Computed values

formula; space group; system; method; remark; E_f [eV]
Ti2VPt; Fm-3m; neutral vacant vanadium site, 32-atom cell, chemical potentials of the pure elements; DFT-r2SCAN; doubtful; 0.45
CaMgTe2; P3m1; neutral magnesium interstitial, referenced to the elemental phases, 36 atoms per supercell, biaxial ε∥ = +1.2% in (0001); DFT-PBEsol; -; 1.13